Relaxed structures from a DFT study of one Cd atom on free-standing graphene with a six-atom hole (one ring) whose 6 rim atoms each carry one F

They can include metastable forms and reference structures, such as a clean host or a free molecule. Learned potentials proposed many of the starting structures, and made any amorphous part.

A slab (C66CdF6), relaxed in r2SCAN+rVV10:
73
Lattice="14.7285 0 0 -7.3642 12.7552 0 0 0 14" pbc="T T F"
F 1.512 0.868 4.719
F 13.213 0.866 4.71
F 7.361 11.009 4.718
C 2.544 1.467 5.315
C 12.178 1.466 5.3
C 7.361 9.812 5.305
C -1.229 4.966 5.447
C -0.003 5.671 5.418
C -2.461 7.082 5.435
C -0.003 7.089 5.381
C 2.455 7.082 5.437
C -1.229 7.793 5.38
C 1.223 7.793 5.38
C -1.226 9.206 5.385
C 1.219 9.206 5.382
C 3.671 9.206 5.448
C -2.454 9.915 5.426
C -0.003 9.916 5.383
C 2.447 9.915 5.418
C -0.003 11.338 5.442
C 2.445 11.329 5.45
C 11.031 0.714 5.539
C 12.257 2.837 5.536
C 1.223 4.966 5.452
C -2.463 5.669 5.485
C 2.457 5.669 5.492
C -3.686 7.786 5.488
C 3.679 7.786 5.488
C -3.677 9.207 5.454
C 6.135 9.194 5.541
C 8.587 9.194 5.542
C -2.452 11.329 5.461
C -1.226 12.047 5.499
C 1.219 12.047 5.491
C 3.692 0.715 5.555
C 6.139 0.702 5.647
C 8.584 0.702 5.638
C 2.466 2.837 5.55
C -1.23 3.554 5.554
C 1.223 3.554 5.561
C 3.678 4.963 5.642
C 11.044 4.963 5.63
C 4.901 7.081 5.635
C 9.821 7.081 5.633
C -4.9 9.912 5.563
C 4.894 9.912 5.557
C -3.673 12.035 5.571
C 3.667 12.035 5.557
C 4.912 1.42 5.681
C 7.361 1.41 5.699
C 9.81 1.42 5.665
C 4.91 2.834 5.715
C 9.812 2.834 5.7
C 3.687 3.543 5.677
C 8.584 3.543 5.748
C 11.035 3.542 5.661
C 8.587 4.956 5.748
C 4.903 5.668 5.695
C 7.361 5.66 5.747
C 9.819 5.668 5.687
C 7.361 7.078 5.701
C 6.135 7.783 5.665
C 8.586 7.784 5.664
C 7.361 2.833 5.756
C -0.003 2.933 5.778
C 6.139 3.543 5.756
C 6.135 4.957 5.754
C -4.825 11.284 5.789
C 4.819 11.284 5.781
F -0.005 1.723 6.342
F -5.873 11.888 6.354
F 5.864 11.889 6.351
Cd 0.145 0.227 9.29

A slab (C66CdF6), relaxed in r2SCAN+rVV10:
73
Lattice="14.7285 0 0 -7.3642 12.7552 0 0 0 14" pbc="T T F"
F 1.505 0.869 4.728
F 13.216 0.872 4.711
F 7.363 11.009 4.711
C 2.541 1.467 5.318
C 12.178 1.468 5.299
C 7.36 9.812 5.299
C -0.005 5.671 5.42
C -2.462 7.081 5.433
C -0.005 7.089 5.379
C 2.453 7.081 5.432
C -1.231 7.793 5.377
C 1.221 7.793 5.374
C -1.227 9.206 5.379
C 1.218 9.206 5.373
C 3.669 9.206 5.438
C -2.456 9.915 5.419
C -0.005 9.916 5.374
C 2.446 9.915 5.407
C -0.005 11.338 5.431
C 2.444 11.329 5.438
C 11.03 0.715 5.531
C 12.255 2.838 5.538
C -1.23 4.966 5.451
C 1.221 4.966 5.455
C -2.465 5.669 5.486
C 2.455 5.668 5.49
C -3.687 7.786 5.486
C 3.678 7.786 5.48
C -3.679 9.206 5.45
C 6.134 9.194 5.532
C 8.585 9.193 5.538
C 4.892 9.911 5.546
C -2.454 11.329 5.454
C -1.228 12.047 5.489
C 1.217 12.047 5.479
C 3.666 12.035 5.546
C 3.689 0.714 5.553
C 6.137 0.702 5.638
C 8.582 0.702 5.627
C 2.463 2.837 5.554
C -1.231 3.555 5.56
C 1.221 3.554 5.568
C 3.677 4.963 5.638
C 11.042 4.963 5.631
C 4.9 7.081 5.628
C 9.82 7.08 5.631
C -4.902 9.911 5.56
C -3.676 12.035 5.567
C 4.911 1.419 5.674
C 7.359 1.41 5.688
C 9.808 1.42 5.657
C 4.909 2.834 5.709
C 7.359 2.833 5.747
C 9.81 2.833 5.695
C 3.685 3.543 5.675
C 6.137 3.543 5.748
C 8.582 3.543 5.741
C 11.033 3.542 5.661
C 6.134 4.956 5.747
C 8.585 4.956 5.744
C 4.902 5.668 5.689
C 7.359 5.66 5.742
C 9.817 5.668 5.686
C 7.359 7.078 5.695
C 6.134 7.783 5.658
C 8.585 7.783 5.661
C -0.006 2.934 5.787
C -4.827 11.283 5.788
C 4.817 11.284 5.769
F 5.862 11.888 6.339
F -0.009 1.725 6.355
F -5.875 11.885 6.356
Cd 14.691 0.024 9.289

A slab (C66CdF6), relaxed in r2SCAN+rVV10:
73
Lattice="14.7285 0 0 -7.3642 12.7552 0 0 0 14" pbc="T T F"
F 1.511 0.872 4.716
F 13.212 0.879 4.683
F 7.368 11.011 4.714
C 2.544 1.473 5.309
C 12.177 1.475 5.276
C 7.362 9.818 5.31
C -1.23 4.973 5.437
C 1.222 4.972 5.444
C -0.004 5.678 5.411
C -2.462 7.089 5.437
C -0.004 7.096 5.378
C 2.454 7.088 5.435
C -1.23 7.8 5.38
C 1.222 7.8 5.377
C -1.227 9.213 5.385
C 1.218 9.213 5.377
C 3.67 9.213 5.444
C -2.455 9.922 5.428
C -0.004 9.923 5.379
C 2.447 9.922 5.409
C -0.004 11.345 5.434
C 2.444 11.337 5.435
C 11.029 0.722 5.515
C 2.464 2.844 5.542
C 12.255 2.845 5.517
C -1.231 3.561 5.538
C -2.465 5.676 5.481
C 2.456 5.675 5.489
C -3.687 7.793 5.497
C 3.678 7.793 5.489
C -3.678 9.213 5.462
C 6.135 9.201 5.543
C 4.893 9.919 5.549
C -2.453 11.336 5.46
C 3.666 12.043 5.535
C -1.227 12.054 5.493
C 1.218 12.054 5.478
C 3.691 0.721 5.551
C 6.138 0.709 5.64
C 8.583 0.709 5.625
C 9.809 1.427 5.648
C 1.222 3.56 5.551
C 3.677 4.97 5.64
C 11.043 4.97 5.628
C 4.9 7.088 5.641
C 9.821 7.088 5.645
C 8.586 9.2 5.554
C -4.901 9.919 5.573
C -3.675 12.042 5.571
C 4.912 1.427 5.675
C 7.36 1.418 5.69
C 4.909 2.841 5.711
C 9.811 2.841 5.689
C 3.686 3.549 5.672
C 8.583 3.55 5.745
C 11.034 3.549 5.65
C 4.902 5.675 5.699
C 9.818 5.674 5.694
C 7.36 7.086 5.714
C 6.134 7.791 5.674
C 8.586 7.791 5.679
C 7.36 2.84 5.752
C -0.006 2.939 5.765
C 6.137 3.55 5.755
C 6.134 4.964 5.76
C 8.586 4.963 5.754
C 7.36 5.668 5.758
C -4.826 11.291 5.794
C 4.817 11.293 5.761
F -0.011 1.729 6.33
F 5.863 11.903 6.324
F -5.874 11.897 6.358
Cd 7.2 12.706 9.317

A slab (C66CdF6), relaxed in r2SCAN+rVV10:
73
Lattice="14.7285 0 0 -7.3642 12.7552 0 0 0 14" pbc="T T F"
F 1.507 0.874 4.708
F 13.215 0.867 4.733
F 7.355 11.011 4.727
C 2.544 1.471 5.295
C 12.181 1.468 5.322
C 7.36 9.815 5.317
C 1.224 4.969 5.449
C -0.002 5.674 5.418
C -2.46 7.084 5.431
C -0.002 7.092 5.381
C 2.456 7.085 5.443
C -1.228 7.796 5.375
C 1.224 7.796 5.384
C -3.677 9.21 5.442
C -1.225 9.209 5.376
C 1.22 9.209 5.389
C -2.453 9.918 5.409
C -0.002 9.919 5.38
C 2.448 9.918 5.435
C -2.45 11.333 5.439
C -0.002 11.341 5.437
C 3.693 0.718 5.529
C 2.467 2.841 5.535
C -1.227 4.968 5.451
C -2.462 5.671 5.488
C 2.458 5.672 5.49
C -3.685 7.789 5.483
C 3.68 7.789 5.502
C 3.672 9.209 5.469
C 8.587 9.197 5.545
C 2.447 11.332 5.468
C -3.672 12.039 5.546
C 1.22 12.05 5.498
C -1.224 12.05 5.481
C 6.14 0.705 5.628
C 8.585 0.705 5.643
C 11.032 0.717 5.561
C 12.259 2.84 5.552
C -1.227 3.557 5.564
C 1.225 3.558 5.555
C 3.68 4.966 5.635
C 11.045 4.966 5.637
C 4.902 7.083 5.647
C 9.822 7.084 5.634
C 6.136 9.197 5.56
C -4.899 9.915 5.553
C 4.894 9.914 5.58
C 3.668 12.038 5.58
C 4.914 1.423 5.655
C 7.362 1.414 5.691
C 9.811 1.423 5.68
C 4.912 2.837 5.695
C 7.362 2.836 5.749
C 9.813 2.837 5.711
C 3.689 3.546 5.66
C 6.14 3.546 5.744
C 11.037 3.545 5.674
C 4.904 5.67 5.695
C 9.82 5.671 5.692
C 7.362 7.081 5.71
C 6.136 7.786 5.68
C 8.588 7.787 5.669
C 0 2.937 5.783
C 8.585 3.546 5.751
C 6.137 4.959 5.751
C 8.588 4.959 5.752
C 7.362 5.663 5.751
C -4.823 11.288 5.773
C 4.819 11.286 5.804
F -5.867 11.894 6.343
F 0.004 1.729 6.352
F 5.866 11.89 6.371
Cd 0.05 0.016 9.292

A slab (C66CdF6), relaxed in r2SCAN+rVV10:
73
Lattice="14.7285 0 0 -7.3642 12.7552 0 0 0 14" pbc="T T F"
F 1.454 0.844 5.052
F 13.242 0.843 5.098
F 7.348 11.047 5.083
C 12.163 1.45 5.631
C 2.515 1.454 5.589
C -0.024 5.661 5.638
C -2.482 7.071 5.644
C -0.024 7.079 5.584
C 2.435 7.073 5.642
C -1.25 7.783 5.58
C 1.202 7.783 5.581
C -1.246 9.197 5.579
C 1.199 9.197 5.585
C 7.335 9.809 5.615
C -2.475 9.906 5.627
C -0.024 9.907 5.579
C 2.427 9.906 5.641
C -0.022 11.329 5.64
C -1.249 4.956 5.686
C 1.203 4.958 5.676
C -2.484 5.658 5.71
C 2.437 5.66 5.7
C -3.707 7.776 5.702
C 3.659 7.779 5.703
C -3.698 9.197 5.671
C 3.652 9.2 5.682
C -2.47 11.319 5.666
C 2.429 11.319 5.685
C -1.245 12.038 5.695
C 1.201 12.037 5.706
C 3.67 0.704 5.794
C 6.118 0.693 5.844
C 11.007 0.693 5.826
C 2.444 2.829 5.799
C 12.238 2.826 5.827
C -1.249 3.547 5.835
C 1.204 3.55 5.818
C 3.659 4.954 5.846
C 4.879 7.07 5.849
C 6.104 9.187 5.814
C 8.565 9.186 5.809
C -4.919 9.901 5.817
C 4.863 9.919 5.844
C -3.689 12.025 5.807
C 3.657 12.008 5.85
C 8.562 0.691 5.855
C 4.892 1.41 5.887
C 7.34 1.401 5.899
C 9.788 1.408 5.908
C 4.89 2.824 5.917
C 9.791 2.823 5.936
C 3.667 3.534 5.89
C 11.014 3.533 5.913
C 11.023 4.953 5.861
C 4.883 5.658 5.896
C 9.798 5.658 5.906
C 7.339 7.069 5.924
C 9.8 7.071 5.853
C 6.113 7.774 5.897
C 8.566 7.773 5.898
C 7.341 2.823 5.956
C 6.118 3.533 5.951
C 8.563 3.533 5.961
C 6.115 4.947 5.953
C 8.566 4.946 5.96
C 7.34 5.651 5.955
C -0.019 2.943 6.075
C -4.827 11.268 6.06
C 4.836 11.295 6.104
F 0 1.762 6.712
F -5.841 11.872 6.698
Cd 6.269 12.119 7.405
F 7.297 12.71 8.948

A slab (C66CdF6), relaxed in r2SCAN+rVV10:
73
Lattice="14.7285 0 0 -7.3642 12.7552 0 0 0 14" pbc="T T F"
F 5.637 11.751 4.782
C 4.752 11.245 5.639
C 4.889 9.903 6.028
C 3.658 12.038 6.025
C 11.042 0.722 6.185
F 1.445 0.833 6.25
F 13.374 0.817 6.225
C 6.145 9.201 6.188
F 7.385 11.176 6.25
C 12.218 1.461 6.341
C 3.679 9.212 6.304
C 2.454 9.92 6.341
C 2.454 11.336 6.303
C 9.821 1.424 6.383
C 3.688 7.796 6.441
C 6.142 7.792 6.381
C 1.228 9.213 6.445
C 7.371 9.851 6.352
C 1.232 12.051 6.442
C 8.594 0.712 6.458
C 9.825 2.835 6.507
C -2.453 5.674 6.544
C -2.451 7.089 6.52
C 0.005 7.095 6.53
C 2.462 7.091 6.513
C 4.913 7.086 6.455
C 7.367 7.091 6.505
C -3.678 7.796 6.544
C -1.22 7.8 6.517
C 1.23 7.8 6.493
C -1.217 9.213 6.531
C 0.006 9.921 6.493
C 0.009 11.343 6.514
C 7.375 1.42 6.594
C 7.373 2.842 6.609
C 12.27 2.831 6.612
C 8.595 3.548 6.569
C 11.046 3.545 6.567
C -1.219 4.968 6.605
C 6.147 4.964 6.607
C 8.595 4.963 6.586
C 11.049 4.966 6.578
C 0.005 5.678 6.598
C 2.465 5.678 6.604
C 4.916 5.677 6.591
C 7.37 5.67 6.568
C 9.825 5.673 6.578
C 9.825 7.088 6.578
C 8.592 7.795 6.567
C -3.672 9.217 6.606
C 8.585 9.212 6.617
C -2.445 9.922 6.599
C -1.213 12.052 6.606
C 6.155 0.712 6.687
C 2.536 1.464 6.684
C 6.151 3.551 6.661
C 1.231 4.976 6.651
C 3.693 4.974 6.684
C -2.439 11.335 6.653
C 3.704 0.717 6.831
C 4.93 1.428 6.797
C 2.472 2.849 6.83
C 4.924 2.843 6.755
C -1.224 3.558 6.781
C 3.701 3.556 6.796
C -4.896 9.918 6.785
C 1.23 3.573 6.854
C -3.654 12.035 6.856
C -0.002 2.976 7.129
C -4.788 11.267 7.134
F -0.009 1.851 7.847
F -5.761 11.826 7.855
Cd 5.431 11.697 9.218

A slab (C66CdF6), relaxed in r2SCAN+rVV10:
73
Lattice="14.7285 0 0 -7.3642 12.7552 0 0 0 14" pbc="T T F"
F 1.507 0.886 4.933
F 13.224 0.89 4.906
F 7.37 11.035 4.901
C 2.544 1.487 5.518
C 12.183 1.488 5.486
C 7.365 9.834 5.479
C -1.226 4.987 5.629
C 1.225 4.987 5.637
C -0.001 5.692 5.599
C -2.459 7.103 5.616
C -0.001 7.11 5.559
C 2.457 7.103 5.614
C -1.227 7.814 5.56
C 1.225 7.814 5.555
C -3.675 9.228 5.641
C -1.223 9.228 5.566
C 1.222 9.228 5.555
C 3.673 9.227 5.62
C -2.452 9.937 5.612
C -0.001 9.937 5.559
C 2.45 9.937 5.589
C -0.001 11.36 5.618
C 2.448 11.351 5.621
C 11.034 0.736 5.716
C 2.467 2.859 5.746
C 12.259 2.859 5.72
C -1.227 3.576 5.741
C -2.461 5.69 5.665
C 2.459 5.69 5.674
C -3.683 7.807 5.672
C 3.682 7.807 5.662
C 6.138 9.216 5.711
C 8.589 9.215 5.722
C 4.896 9.933 5.729
C -2.45 11.35 5.651
C -1.224 12.068 5.682
C 1.222 12.068 5.664
C 3.67 12.057 5.732
C 3.693 0.735 5.754
C 6.141 0.723 5.83
C 8.586 0.724 5.811
C 9.812 1.441 5.839
C 1.224 3.576 5.755
C 11.037 3.564 5.84
C 3.681 4.985 5.825
C 11.046 4.984 5.81
C 4.903 7.102 5.811
C 9.824 7.102 5.815
C 6.138 7.805 5.838
C 8.589 7.804 5.842
C -4.897 9.933 5.753
C -3.672 12.056 5.769
C 4.914 1.441 5.87
C 7.364 1.432 5.876
C 4.912 2.855 5.902
C 7.363 2.854 5.934
C 9.814 2.855 5.877
C 3.689 3.564 5.866
C 6.14 3.564 5.938
C 8.586 3.564 5.926
C 6.137 4.978 5.935
C 8.589 4.978 5.928
C 4.905 5.689 5.876
C 7.363 5.682 5.927
C 9.821 5.689 5.868
C 7.363 7.099 5.876
C -0.003 2.956 5.977
C -4.824 11.303 5.99
C 4.821 11.305 5.958
F 5.864 11.905 6.534
F -0.008 1.754 6.554
F -5.87 11.9 6.562
Cd 7.39 9.023 9.099

A slab (C66CdF6), relaxed in r2SCAN+rVV10:
73
Lattice="14.7285 0 0 -7.3642 12.7552 0 0 0 14" pbc="T T F"
F 7.159 12.645 4.458
Cd 6.067 12.01 5.931
C 4.786 11.269 7.421
F 13.373 0.875 7.842
C 4.861 9.909 7.786
F 7.442 11.146 7.841
C 3.645 12.013 7.786
C 11.017 0.706 7.945
F 1.431 0.829 7.934
C 6.118 9.191 7.944
C 12.183 1.47 8.06
C 3.658 9.202 8.069
C 7.362 9.819 8.06
C 2.431 9.91 8.103
C 2.432 11.326 8.069
C 8.571 0.699 8.244
C 9.799 1.41 8.171
C 4.889 7.076 8.243
C 3.664 7.786 8.212
C 6.119 7.784 8.17
C 1.206 9.202 8.204
C 1.209 12.039 8.212
C 9.799 2.822 8.305
C -2.477 5.663 8.325
C -2.475 7.077 8.297
C -0.018 7.084 8.294
C 2.439 7.08 8.277
C 7.342 7.078 8.304
C -3.701 7.782 8.326
C -1.243 7.788 8.284
C 1.207 7.789 8.253
C -1.24 9.201 8.294
C -0.018 9.91 8.254
C -0.016 11.331 8.278
C 7.351 1.407 8.382
C 2.513 1.454 8.403
C 7.348 2.829 8.408
C 12.242 2.827 8.368
C 8.57 3.535 8.375
C 11.018 3.536 8.36
C -1.243 4.958 8.368
C 1.207 4.964 8.406
C 6.122 4.953 8.408
C 8.57 4.95 8.397
C 11.025 4.956 8.375
C -0.019 5.667 8.358
C 2.442 5.667 8.369
C 4.892 5.667 8.382
C 7.345 5.658 8.375
C 9.8 5.661 8.385
C 9.802 7.073 8.376
C 8.569 7.777 8.361
C -3.694 9.203 8.369
C 8.567 9.192 8.369
C -2.468 9.909 8.359
C -2.464 11.322 8.407
C -1.238 12.04 8.37
C 6.13 0.699 8.46
C 4.899 2.831 8.531
C -1.248 3.549 8.527
C 6.126 3.539 8.456
C 3.668 4.962 8.459
C -4.917 9.904 8.528
C 3.678 0.705 8.569
C 4.904 1.415 8.561
C 2.447 2.837 8.568
C 3.676 3.544 8.561
C 1.206 3.559 8.592
C -3.681 12.023 8.593
C -0.026 2.958 8.856
C -4.819 11.257 8.857
F -0.034 1.813 9.542
F -5.815 11.823 9.542
